Task: estimate the r2SCAN meta-GGA result for YPO4 (#14).
Answer: density 4.49 g/cm³, energy above competing phases 37 meV/atom and cohesive energy 6.39 eV/atom
Measurements on YPO4 (xenotime (zircon type), I41/amd) find a density of 4.307 g/cm³ (299 K, X-ray diffraction).

Task: estimate the r2SCAN+rVV10 result for Ta4HgSe (#99).
Answer: density 14.56 g/cm³, cohesive energy 6.25 eV/atom and states at Fermi level 0.646 per eV per atom

Q: What does r2SCAN+rVV10 give for K3SiPo3 (#15)?
A: The density is 4.79 g/cm³, the energy above competing phases is -22 meV/atom and the cohesive energy is 2.91 eV/atom.

Q: What does r2SCAN meta-GGA give for Fe3Rh2Al (#123)?
A: The density is 8.68 g/cm³, the energy above competing phases is 1 meV/atom, the cohesive energy is 5.24 eV/atom and the states at Fermi level is 0.32 per eV per atom.